Simulation summary

| compound | symmetry | case | method | result |
|---|---|---|---|---|
| In2Al3P5 | I-4m2 | at 1 GPa | DFT (PBEsol) | frequency of the lowest Γ-point optical mode (negative values denote imaginary frequencies) 56.08 1/cm |
| tetragonal In2N4SiZn | I-42m | - | MACE-MPA-0+D3(BJ) (machine-learned potential) | frequency of the lowest Γ-point optical mode (negative values denote imaginary frequencies) 133.7 1/cm |
| RuPSe | P21/c | at 3 GPa | DFT (PBEsol) | frequency of the lowest Γ-point optical mode (negative values denote imaginary frequencies) 134.4 1/cm |
| VWRhPt | Pmmm | - | PET-OMat-S (machine-learned potential) | frequency of the lowest Γ-point optical mode (negative values denote imaginary frequencies) 87.96 1/cm |
| BaSrLa4Mg2O10 | I422 | - | SevenNet-l3i5+D3(BJ) (machine-learned potential) | frequency of the lowest Γ-point optical mode (negative values denote imaginary frequencies) 48.12 1/cm |
| TaMoCN | Pmn21 | - | DFT (PBEsol) | frequency of the lowest Γ-point optical mode (negative values denote imaginary frequencies) 138.6 1/cm; e-ph coupling constant 0.571; electron MFP at room temperature 3.993 nm |
| rhombohedral yttrium scandium aluminum nitride Y2Sc2AlN5 | R3m | uniaxial strain ∥ [1-100]: +2% | r2SCAN meta-GGA | frequency of the lowest Γ-point optical mode (negative values denote imaginary frequencies) 100.4 1/cm |
| orthorhombic gallium aluminum phosphide Ga5AlP6 | Pmm2 | - | DFT (PBEsol) | frequency of the lowest Γ-point optical mode (negative values denote imaginary frequencies) 71.44 1/cm; one-third of the trace of the high-frequency dielectric tensor 10.21; static refractive index n(0) averaged over directions 3.195 |
| orthorhombic AsGaInP | Pmm2 | - | DFT (PBEsol) | frequency of the lowest Γ-point optical mode (negative values denote imaginary frequencies) 67.29 1/cm; average κL at room temperature 25.64 W/(m·K); average lattice thermal conductivity of the isotopically pure crystal at room temperature 25.83 W/(m·K) |
| tetragonal intermetallic Mg3Cu2In | P4/mmm | - | MACE-MPA-0 (machine-learned potential) | frequency of the lowest Γ-point optical mode (negative values denote imaginary frequencies) 61.41 1/cm |
| triclinic SSbSe2Zn | P-1 | - | MACE-MPA-0+D3(BJ) (machine-learned potential) | frequency of the lowest Γ-point optical mode (negative values denote imaginary frequencies) -43.69 1/cm |
| cubic potassium silver zirconium selenide KAg3ZrSe4 | P-43m | uniaxial strain ∥ [110]: +1.6% | DFT (PBEsol) | frequency of the lowest Γ-point optical mode (negative values denote imaginary frequencies) 41.44 1/cm |